{"compound": "KGdZnSe3", "space_group": "Cmcm", "method": "r2SCAN+rVV10", "formation energy from the elements [eV atom⁻¹]": -1.6}
{"compound": "NiAuZn6", "space_group": "C2/m", "method": "DFT (r2SCAN)", "formation energy from the elements [eV atom⁻¹]": -0.1}
{"compound": "MgRh5Ga4", "space_group": "P4/mmm", "method": "DFT (r2SCAN)", "formation energy from the elements [eV atom⁻¹]": -0.7}
{"compound": "HfZnGe", "space_group": "I4/mmm", "method": "DFT (r2SCAN)", "formation energy from the elements [eV atom⁻¹]": -0.5}
{"compound": "Y2CoCdC", "space_group": "P4/mmm", "method": "DFT (r2SCAN)", "formation energy from the elements [eV atom⁻¹]": -0.4}
{"compound": "TiPdZn", "space_group": "Ama2", "method": "DFT (r2SCAN)", "formation energy from the elements [eV atom⁻¹]": -0.5}
{"compound": "BaPd2Ga3", "space_group": "Cmcm", "method": "DFT (r2SCAN)", "formation energy from the elements [eV atom⁻¹]": -0.7}
{"compound": "Co3Al", "space_group": "Fm-3m", "method": "DFT (r2SCAN)", "formation energy from the elements [eV atom⁻¹]": -0.2}
{"compound": "Eu2Pb", "space_group": "Pnma", "method": "DFT (r2SCAN)", "formation energy from the elements [eV atom⁻¹]": -0.7}
{"compound": "Ca3Rh2Sb3", "space_group": "Cmcm", "method": "DFT (r2SCAN)", "formation energy from the elements [eV atom⁻¹]": -1.0}
{"compound": "C7H8AgN5O3", "space_group": "P-1", "method": "r2SCAN+rVV10", "formation energy from the elements [eV atom⁻¹]": -0.1}
{"compound": "Pd3CuAl", "space_group": "Cmcm", "method": "DFT (r2SCAN)", "formation energy from the elements [eV atom⁻¹]": -0.6}